Calculated properties

| Crystal | Symmetry | System | Theory | Remark | Result |
|---|---|---|---|---|---|
| HfTiWPd | P4mm | - | HISS+SOC | - | DOS near EF (about ±0.2 eV) 0.529 states/eV per atom; average electron speed at the Fermi level 4.937 10⁵ m/s |
| Li3Ga | Fm-3m | - | GGA-PBEsol | - | DOS near EF (about ±0.2 eV) 0.393 states/eV per atom; average electron speed at the Fermi level 8.130 10⁵ m/s |
| palladium monogermanide | P2_13 | - | MS-PBEl | doubtful: the cell isn't fully relaxed | DOS near EF (about ±0.2 eV) 0.329 states/eV per atom |
| Hf4SnC2As | P-6m2 | - | HSE | - | DOS near EF (about ±0.2 eV) 0.209 states/eV per atom |
| CaPtCuGe2 | I-4m2 | - | MS-PBEl | - | DOS near EF (about ±0.2 eV) 0.438 states/eV per atom |
| ordered Hf0.25Ti0.5Zr0.25N | P3m1 | on the lattice of HfTi2MoN4 | r²SCAN | - | DOS near EF (about ±0.2 eV) 0.339 states/eV per atom |
| Ba2LuZrO6 | C2/m | - | MS-B86bl | - | DOS near EF (about ±0.2 eV) 1.021 states/eV per atom |
| MAX-phase niobium gallium carbide | - | +2.4% biaxial strain in the (10-10) plane | r²SCAN | - | DOS near EF (about ±0.2 eV) 0.434 states/eV per atom; strain energy 17.43 meV atom⁻¹; average in-plane stress (tensile positive) 7.894 GPa |
| ZrNbAl4 | F-43m | +0.5% biaxial strain in the (001) plane | r2SCAN+rVV10 | - | DOS near EF (about ±0.2 eV) 0.362 states/eV per atom; strain energy 0.811 meV atom⁻¹; average in-plane stress (tensile positive) 1.558 GPa |
| TiHfSb | I4/mmm | - | WC | - | DOS near EF (about ±0.2 eV) 1.024 states/eV per atom |
| orthorhombic PtSi | Pnma | +2% uniaxial strain along [001] | r2SCAN+SOC | - | DOS near EF (about ±0.2 eV) 0.247 states/eV per atom; strain energy 3.916 meV atom⁻¹; uniaxial tensile stress (negative in compression) 4.005 GPa |
| ordered Sn0.5Ge0.2Si0.3 | Imm2 | -2.4% biaxial strain in the (100) plane, other dimensions held | OFR2 | - | DOS near EF (about ±0.2 eV) 0.096 states/eV per atom |
| Ag4SrP2 | R-3m | - | r2SCAN+SOC | - | DOS near EF (about ±0.2 eV) 0.070 states/eV per atom |
| SnPbGe3Si3 | Pm | +2% biaxial strain in the (001) plane, other dimensions held | r²SCAN | - | DOS near EF (about ±0.2 eV) 0.039 states/eV per atom; strain energy 9.494 meV atom⁻¹; average in-plane stress (tensile positive) 2.902 GPa |
| Ti3W3Si4 | Amm2 | - | GGA-PBEsol | - | DOS near EF (about ±0.2 eV) 0.650 states/eV per atom; G_VRH 126.1 GPa; Young's modulus E in the Hill approximation 315.5 GPa; polycrystalline Poisson's ratio ν (Hill average) 0.251; polycrystalline longitudinal elastic wave velocity vl 6.367 km/s; aggregate shear-wave velocity VS 3.671 km/s |
| dimanganese boride | I4/mcm | on the lattice of Co2B | DFT-LDA | - | DOS near EF (about ±0.2 eV) 0.852 states/eV per atom |
| L12 AuAg3 | - | - | rSCAN | doubtful | DOS near EF (about ±0.2 eV) 0.291 states/eV per atom; average electron speed at the Fermi level 11.30 10⁵ m/s |
| LaPd4Zn | Cmmm | - | DFT-LDA | - | DOS near EF (about ±0.2 eV) 0.388 states/eV per atom |
| Sc3GeSe2 | Immm | - | optB86b-vdW | - | DOS near EF (about ±0.2 eV) 0.335 states/eV per atom |
| TiNiSi4 | R-3m | - | DFT-LDA | - | DOS near EF (about ±0.2 eV) 0.359 states/eV per atom; G_VRH 86.33 GPa; Young's modulus E in the Hill approximation 217.1 GPa; elastic stiffness c11 242.7 GPa; elastic stiffness c12 115.4 GPa; elastic stiffness c13 77.69 GPa |
| HfTiFe4 | F-43m | - | r²SCAN | doubtful | DOS near EF (about ±0.2 eV) 0.558 states/eV per atom; spin polarisation of the electronic states near the Fermi level -2.92 %; maximum site-projected spin moment 2.495 μB |
| ZrNbAlC | P-3m1 | - | GGA-PBEsol | - | DOS near EF (about ±0.2 eV) 0.333 states/eV per atom; G_VRH 109.5 GPa; Young's modulus E in the Hill approximation 265.7 GPa; elastic stiffness c11 301.9 GPa; elastic stiffness c12 77.05 GPa; elastic stiffness c13 92.62 GPa |
| ZrAu5Sb | P4/mmm | - | r2SCAN+SOC | - | DOS near EF (about ±0.2 eV) 0.505 states/eV per atom |
| α-molybdenum monoboride | - | - | HISS | - | DOS near EF (about ±0.2 eV) 0.267 states/eV per atom |
| Nb3Zn2 | I4/mmm | - | HSE | - | DOS near EF (about ±0.2 eV) 0.530 states/eV per atom |
| LaNiGe | P-6m2 | - | DFT-LDA | - | DOS near EF (about ±0.2 eV) 0.915 states/eV per atom; average electron speed at the Fermi level 3.032 10⁵ m/s |
| Y3Si | Pm-3m | - | OFR2 | - | DOS near EF (about ±0.2 eV) 1.259 states/eV per atom; average electron speed at the Fermi level 3.270 10⁵ m/s |
| Co2MnNiB2 | Fmm2 | +0.75% shear strain between [001] and [100] | r2SCAN+rVV10 | - | DOS near EF (about ±0.2 eV) 0.297 states/eV per atom; spin polarisation of the electronic states near the Fermi level -27.02 %; maximum site-projected spin moment 3.156 μB; strain energy 0.221 meV atom⁻¹; shear stress σs 1.058 GPa |
| In2SiO | I-42d | - | r²SCAN | - | DOS near EF (about ±0.2 eV) 0.085 states/eV per atom |
| Nb7Au | P4/mmm | at 16 GPa | optB88-vdW | - | DOS near EF (about ±0.2 eV) 0.855 states/eV per atom |
| LuNi4Au | F-43m | - | WC | - | DOS near EF (about ±0.2 eV) 1.106 states/eV per atom |
| Mo4Si2CN | P-3m1 | on the lattice of Ti4Si2CN | r²SCAN | - | DOS near EF (about ±0.2 eV) 0.846 states/eV per atom |